1. rhombohedral C3 Sb2 Zr5 in R-3m: r²SCAN theoretical band-gap energy 0.0 eV
2. orthorhombic Si2 Te1 in Cmcm: HSE06 theoretical band-gap energy 0.1 eV
3. rhombohedral Cl2 Si1 Y2 in R-3m: HSE06+D3 theoretical band-gap energy 0.3 eV
4. rhombohedral C1 Pd39 Rh26 in R-3, without spin polarization: r²SCAN theoretical band-gap energy 0.0 eV
5. KSmP2S6 in P21: r2SCAN+rVV10 (remark: 4f levels left out) theoretical band-gap energy 2.8 eV
6. α-alumina, start: r²SCAN: GW (G0W0@r2SCAN) theoretical band-gap energy 9.6 eV; vs observed: band gap 8.7 eV (hR10, ceramic, >99% purity)
7. tetragonal Ni5 Pt4 in I4/mmm: r²SCAN theoretical band-gap energy 0.0 eV
8. tetragonal Li1 S1 Sb1 in P4/nmm: HSE06 theoretical band-gap energy 0.0 eV
9. Na2HgO2 in I4/mmm: HSE06 theoretical band-gap energy 3.1 eV
10. orthorhombic Au2 Ba1 Ge1 Se4 in C222₁: r2SCAN+rVV10 theoretical band-gap energy 0.9 eV
11. orthorhombic Ba1 O6 Te2 in Cmcm: PBEsol theoretical band-gap energy 1.9 eV
12. monoclinic In2 S5 in C2/m: r2SCAN+rVV10 theoretical band-gap energy 0.8 eV